Compound, Case, Method, Remark, Result
"hydroxylated m-HfO2(-111) surface with terminal OH, bridging OH and H2O coverages of 2.3, 2.3 and 2.3 nm⁻²", "N atom (in C6H19HfN3; bonded to H, 2 C and Hf; donating an H bond to O) of reacted Hf(NMe2)4 (split into C6H19HfN3 (with H from the slab, on Hf and O) and C2H7N (with H from the slab, with no bond to the surface)), coverage 0.76 × 10¹⁴ cm⁻²", r²SCAN ΔSCF on r²SCAN+rVV10 geometries, "its lab check passed, but had no case like this; other products may be lower", "N 1s core-level binding energy (CLBE, from the surface's pre-adsorption vacuum level, aligned to one measured peak) 404.89 eV"
a-InGaZnO4 (6.9 OH/nm²), "N atom (in C6H18N3Ta; bonded to 2 C and Ta; N-C 1.45 Å, N-Ta 1.99 Å; one of 2 alike) of the adsorbed product of the step O-H* + O-Ta(NMe2)4* → (O)2Ta(NMe2)3* + HNMe2 (earlier: Ta(NMe2)5 binds at O-H and loses NMe2 as HNMe2), coverage 0.86 × 10¹⁴ cm⁻²", HSE06 ΔSCF on r²SCAN+rVV10 geometries, "its lab check passed, but had no case like this; one small patch, and a learned potential made the glass; the surface is metastable, as it has a lower form; the product may have lower forms", "N 1s core-level binding energy (CLBE, from the surface's pre-adsorption vacuum level, aligned to one measured peak) 403.42 eV"
NH2/NH-terminated β-Si3N4(0001) with 6.0 NH2 nm⁻² and 6.0 NH nm⁻², "surface N atom (bonded to H and Si, and to Si of the adsorbate; donating an H bond to N; level with the adsorbate-free surface's top heavy atom) beside the adsorbed product of the step N-Si(SiCl3)Cl2* + H → N-Si(SiCl3)Cl* + HCl (earlier: Si2Cl6 binds at N-H and loses Cl as HCl; SiCl3 = trichlorosilyl), coverage 0.67 × 10¹⁴ cm⁻²", PBEsol ΔSCF on r²SCAN+rVV10 geometries, "its lab check passed, but had no case like this; the product may have lower forms", "N 1s core-level binding energy (CLBE, from the surface's pre-adsorption vacuum level, aligned to one measured peak) 401.67 eV; N 1s chemical shift referenced to the substrate's own N 1s line 1.12 eV"
bare AlN(10-10) surface, "surface N atom (bonded to 4 Al; 0.1 Å below the adsorbate-free surface's top heavy atom; one of 2 alike) beside reacted hexafluorobutadiene (split into 3 × F (on Al) and C4F3 (on Al and N)), coverage 1.08 × 10¹⁴ cm⁻²", PBEsol ΔSCF on r²SCAN+rVV10 geometries, "its lab check passed, but had no case like this; other products may be lower", "N 1s core-level binding energy (CLBE, from the surface's pre-adsorption vacuum level, aligned to one measured peak) 401.02 eV; N 1s chemical shift referenced to the substrate's own N 1s line -0.33 eV"
OH-terminated MgO(111) with a bridging OH density of 13.1 nm⁻², "N atom (bonded to 2 C and Hf; accepting an H bond from O; one of 3 alike) of intact adsorbed Hf(NMe2)4, coverage 1.09 × 10¹⁴ cm⁻²", PBEsol ΔSCF on r²SCAN+rVV10 geometries, "its lab check passed, but had no case like this", "N 1s core-level binding energy (CLBE, from the surface's pre-adsorption vacuum level, aligned to one measured peak) 401.29 eV"
α-cristobalite SiO2(101) with 2.4 OSiMe3 and 2.4 OH per nm², "N atom (in a molecule with no bond to the surface; bonded to 2 C and Sn; one of 3 alike) of intact adsorbed Sn(NMe2)4, coverage 0.61 per nm²", r²SCAN ΔSCF on r²SCAN+rVV10 geometries, "its lab check passed, but had no case like this; one of several forms of this termination; at best metastable, as a reacted form is lower", "N 1s core-level binding energy (CLBE, from the surface's pre-adsorption vacuum level, aligned to one measured peak) 402.84 eV"
"stack of ZrO2 (monoclinic, (010) orientation) between TiN(001) electrodes with its oxygen content raised by 5.5 atoms/nm²", N atom (bonded to 4 Ti at 1.94 to 2.29 Å and 1 La at 2.40 Å; bonded to the added La; 0.3 Å into the electrode from the electrode's outer plane) at La on Ti's site (0.6 Å outside the electrode's outer plane) in a stack, LAK ΔSCF on r²SCAN geometries, atoms' shifts narrowly missed their lab check; one small model of the interface, "N 1s XPS peak position in binding energy (EF = 0, calibrated to one measured peak) 395.92 eV; N 1s binding energy shift with respect to the average peak position within the electrode without the defect -1.20 eV"
monoclinic HfO2(010) between TiN(001) electrodes, N atom (bonded to 5 Ti at 2.01 to 2.11 Å; 2.2 Å from the defect's centre; 2.0 Å into the electrode from the electrode's outer plane) at a Ti vacancy (4.2 Å into the electrode from the electrode's outer plane) in a stack, LAK ΔSCF on r²SCAN geometries, "atoms' shifts narrowly missed their lab check; one small model of the interface; the stack has a lower, rebuilt form", "N 1s XPS peak position in binding energy (EF = 0, calibrated to one measured peak) 396.54 eV; N 1s binding energy shift with respect to the average peak position within the electrode without the defect -0.43 eV"
adsorbate-free Mo(110), "N atom (bonded to 2 C and Zr, and to Mo of the surface; one of 3 alike) of intact adsorbed Zr(NEtMe)4, coverage 0.65 × 10¹⁴ cm⁻²", PBEsol ΔSCF on r²SCAN+rVV10 geometries, "its lab check passed, but had no case like this", "N 1s core-level binding energy (CLBE, Fermi-level reference, aligned to one measured peak) 398.71 eV"
"hydroxylated anatase TiO2(001), with 4.7 terminal OH per nm²", "N atom (in C8H26N4Zr; bonded to 2 C and Zr; one of 2 alike) of reacted Zr(NMe2)4 (turned into C8H26N4Zr (with H2 from the slab, on O)), coverage 0.78 per nm²", r²SCAN ΔSCF on r²SCAN+rVV10 geometries, "its lab check passed, but had no case like this; the real surface's full reconstruction is left out; other products may be lower", "N 1s core-level binding energy (CLBE, from the surface's pre-adsorption vacuum level, aligned to one measured peak) 403.13 eV"
adsorbate-free cubic-phase TaN(100) with structural distortion, "N atom (bonded to 2 C and Zr) of intact adsorbed Zr(NEtMe)4, coverage 0.65 × 10¹⁴ cm⁻²", PBEsol ΔSCF on r²SCAN+rVV10 geometries, "its lab check passed, but had no case like this; the thin slab distorts; the surface is metastable, as it has a lower form; the slab is probably too thin, so it may be 0.4 eV off; the hole is probably overscreened in this small cell; a charge-transfer final state, so the main line may lie higher", "N 1s core-level binding energy (CLBE, Fermi-level reference, aligned to one measured peak) 398.79 eV; N 1s chemical shift referenced to the substrate's own N 1s line 0.16 eV"
clean m-ZrO2(-111), "N atom (bonded to 2 C and Si) of intact adsorbed SiH3(NiPr2), coverage 0.75 × 10¹⁴ cm⁻²", r²SCAN ΔSCF on r²SCAN+rVV10 geometries, "its lab check passed, but had no case like this", "N 1s core-level binding energy (CLBE, from the surface's pre-adsorption vacuum level, aligned to one measured peak) 402.91 eV"
bare Ir(111), "N atom (in C2CoNO3; bonded to O and Co, and to Ir of the surface) of reacted Co(CO)3(NO) (split into C2CoNO3 (on Ir) and CO (on Ir)), coverage 0.98 per nm²", r²SCAN ΔSCF on r²SCAN+rVV10 geometries, "its lab check passed, but had no case like this; other products may be lower", "N 1s core-level binding energy (CLBE, Fermi-level reference, aligned to one measured peak) 400.24 eV"
adsorbate-free Cu(111), "N atom (bonded to 2 C and Hf; N-C 1.45 to 1.46 Å, N-Hf 2.06 Å) of intact adsorbed Hf(NEtMe)4, coverage 0.67 × 10¹⁴ cm⁻²", RPBE ΔSCF on r²SCAN+rVV10 geometries, "its lab check passed, but had no case like this; the hole is probably overscreened in this small cell; a charge-transfer final state, so the main line may lie higher", "N 1s core-level binding energy (CLBE, Fermi-level reference, aligned to one measured peak) 397.96 eV"
"Ru(0001), with a quarter layer of O in hcp hollows (2×2)", "N atom (bonded to C and Mo) of intact adsorbed Mo(NtBu)2(NMe2)2, coverage 0.57 per nm²", RPBE ΔSCF on r²SCAN+rVV10 geometries, "its lab check passed, but had no case like this", "N 1s core-level binding energy (CLBE, Fermi-level reference, aligned to one measured peak) 397.14 eV"
bare TiN(100) surface, "surface N atom (bonded to 5 Ti, and to B of the adsorbate; 0.1 Å above the adsorbate-free surface's top heavy atom) beside intact adsorbed BMe3, coverage 0.86 × 10¹⁴ cm⁻²", RPBE ΔSCF on r²SCAN+rVV10 geometries, "its lab check passed, but had no case like this", "N 1s core-level binding energy (CLBE, Fermi-level reference, aligned to one measured peak) 397.19 eV; N 1s chemical shift referenced to the substrate's own N 1s line -0.03 eV"
adsorbate-free Al(111), "N atom (bonded to O, and to 3 Al of the surface) of intact adsorbed NO, coverage 0.91 × 10¹⁴ cm⁻²", r²SCAN ΔSCF on r²SCAN+rVV10 geometries, "its lab check passed, but had no case like this; at best metastable, as a reacted form is lower", "N 1s core-level binding energy (CLBE, Fermi-level reference, aligned to one measured peak) 397.50 eV"
bilayer of a-Al2O3 on top of a-In3GaZn2O8, "added N atom (bonded to 1 Al at 1.80 Å, 1 Ga at 1.91 Å and 1 In at 2.10 Å; 0.1 Å into the amorphous In3GaZn2O8 from the interface) at an O vacancy with added N (charge -1; 0.1 Å into the amorphous In3GaZn2O8 from the interface) in a stack", PBEsol ΔSCF on HSE06 geometries, atoms' shifts narrowly missed their lab check; one small model of the interface, "XPS binding energy of N 1s from the valence-band edge of amorphous In3GaZn2O8, with single-line calibration to experiment 394.70 eV"
"hydroxylated wurtzite ZnO(10-10) with 3.0 terminal OH, 3.0 bridging OH and 3.0 H2O per nm²", "N atom (in C9H24HfN3; bonded to 2 C and Hf; one of 3 alike) of the adsorbed product of the step O-H* + Hf(NEtMe)4 → O-Hf(NEtMe)3* + HNEtMe, coverage 0.75 × 10¹⁴ cm⁻²", PBEsol ΔSCF on r²SCAN+rVV10 geometries, "its lab check passed, but had no case like this; the product may have lower forms", "N 1s core-level binding energy (CLBE, from the surface's pre-adsorption vacuum level, aligned to one measured peak) 401.90 eV"
clean (100) surface of germanium with p(2×2) ordering of buckled dimers, "N atom (bonded to H and 2 C) of intact adsorbed pyrrole, coverage 0.78 × 10¹⁴ cm⁻²", r²SCAN ΔSCF on r²SCAN+rVV10 geometries, "less sure, as electrons probably drifted into a level that the hole pulls down", "N 1s core-level binding energy (CLBE, from the surface's pre-adsorption vacuum level, aligned to one measured peak) 405.47 eV"
amorphous Ta2O5 film with TiN(001) top and bottom electrodes and 5.2 × 10¹⁴ cm⁻² of extra oxygen, N atom (bonded to 6 Ti at 2.08 to 2.30 Å; 2.9 Å from the defect's centre; 2.1 Å into the electrode from the electrode's outer plane) at an N vacancy (in the electrode's outer plane) in a stack, LAK ΔSCF on r²SCAN geometries, atoms' shifts narrowly missed their lab check; one small model of the interface, "N 1s XPS peak position in binding energy (EF = 0, calibrated to one measured peak) 397.02 eV; N 1s binding energy shift with respect to the average peak position within the electrode without the defect -0.19 eV"
hydroxylated α-Al2O3(0001) surface with 5.1 terminal and 5.1 bridging OH groups per nm², "N atom (bonded to 2 H and C, and to Al of the surface; donating an H bond to O) of intact adsorbed aniline, coverage 0.73 × 10¹⁴ cm⁻²", HSE06 ΔSCF on r²SCAN+rVV10 geometries, "at best metastable, as a reacted form is lower; a bond of the surface opens", "N 1s core-level binding energy (CLBE, from the surface's pre-adsorption vacuum level, aligned to one measured peak) 406.68 eV"
"bare Si(111), with adatoms and rest atoms (2×2)", "N atom (bonded to 2 C and Si, and to Si of the surface) of intact adsorbed SiMe3(NMe2), coverage 0.65 × 10¹⁴ cm⁻²", r²SCAN ΔSCF on r²SCAN+rVV10 geometries, "its lab check passed, but had no case like this; the real surface's full reconstruction is left out", "N 1s core-level binding energy (CLBE, from the surface's pre-adsorption vacuum level, aligned to one measured peak) 405.45 eV"
bare zinc-blende ZnS(110), "N atom (bonded to 2 C, and to Zn of the surface) of intact adsorbed pyridine, coverage 0.82 × 10¹⁴ cm⁻²", HSE06 ΔSCF on r²SCAN+rVV10 geometries, "its lab check passed, but had no case like this; less sure, as electrons probably drifted into a level that the hole pulls down", "N 1s core-level binding energy (CLBE, from the surface's pre-adsorption vacuum level, aligned to one measured peak) 405.31 eV"